DFT results

* Ba6CuN2 (space group C2/m, No. 12): r²SCAN+rVV10 elastic constant (C44) 11.7 GPa, elastic constant (C55) 8.1 GPa, elastic constant (C66) 11.9 GPa, elastic constant (C15) -1.7 GPa, elastic constant (C25) -3.8 GPa, elastic constant (C35) -4.2 GPa